Formula, Symmetry, Theory, Result
Ca6HfSe8, Fm-3m, r2SCAN meta-GGA, volume 27.2 Å³/atom
Ag₃TaSe₄, P4̄3m, r²SCAN0, computed E_g (direct) 3.830 eV